W2S3Te in P3m1, no. 156, -3.6% uniaxial strain along [1-100], other dimensions held; PBE+D3(BJ); hole effective mass m_h* harmonically averaged over directions 0.890 mₑ; strain energy 19.14 meV/atom; σ_uniaxial (tensile > 0) -9.257 GPa